DFT results

According to DFT (r2SCAN), interstitial Nb diffusion in V2AlC (space group P63/mmc) has a transition-state niobium magnetic moment of 0 μB, a transition-state relaxation volume of 22.3 Å3, a d_min(Nb-Al) at the TS of 2.42 Å and a d_min(Nb-V) at the TS of 2.46 Å.